[HSE12s] V3Fe in Pm-3n, cubic, Mn substitutional on Fe (Mn_Fe), 1/8 substitution: electronic density of states near the Fermi level (within about 0.4 eV) = 0.596 states/eV per atom
[rMS-RPBEl] VW5Mo6 in Immm, orthorhombic, Pb substitutional on Mo (Pb_Mo) (next to 2 V and 6 W), 1/12 substitution: electronic density of states near the Fermi level (within about 0.4 eV) = 0.549 states/eV per atom
[DFT-r2SCAN] Ru7Co3 in P-6m2, hexagonal, Mn substitutional on Co (MnCo) (site 1 of 2), Mn doping level: 11.1%: electronic density of states near the Fermi level (within about 0.4 eV) = 0.867 states/eV per atom, spin polarization near E_F = -10.71 %, net spin magnetic moment per cell = 14.98 μB, highest spin magnetic moment among all atomic sites = 3.388 μB
[DFT-PBEsol] MgLa3Al2 in P-3m1, trigonal, neutral La vacancy (VLa) (next to 4 Al and 4 Mg), 48 atoms per supercell: electronic density of states near the Fermi level (within about 0.4 eV) = 0.804 states/eV per atom